DFT results

TaCoIr (P63/mmc, hexagonal) by r2SCAN meta-GGA -> density 17.21 g/cm³, energy above competing phases 1 meV/atom, cohesive energy 7.04 eV/atom, states at Fermi level 0.58 per eV per atom
TiVCu(001) (P4/nmm, tetragonal) by r2SCAN meta-GGA -> surface energy 2.06 J/m²
MgSnBi2 (I-42d), neutral Mg vacancy, Mg-rich by r2SCAN+rVV10 -> formation energy 1.38 eV
ZrTaSi (I4/mmm, tetragonal) by r2SCAN meta-GGA -> mean surface energy of the equilibrium shape 2.202 J/m², flatness of the equilibrium shape 1.14, elongation of the equilibrium shape 1, sphericity of the equilibrium shape 0.93, formation energy of a 5 nm particle -0.443 eV per atom